Calculated properties

- orthorhombic HfTi2AlN [Cmcm], (110) surface plane, 11.9 Å film: SG4 work function Φ 3.31 eV
- Y3Sc4N7 [Immm]: DD-r2SCANH calculated largest spacing between adjacent energy levels near the Fermi level 0.997 eV, calculated HOMO-LUMO gap 0.997 eV
- monoclinic HfTiS4 [P21/m], neutral point defect S_i, 36-atom cell: HSE06+D3(BJ) calculated largest spacing between adjacent energy levels near the Fermi level 1.237 eV, calculated HOMO-LUMO gap 1.237 eV
- cubic MgHfCu4 [F-43m], point defect Pt_Cu, 1 in 16: PBEsol density of states within about 0.4 eV of the Fermi energy 0.456 states/eV per atom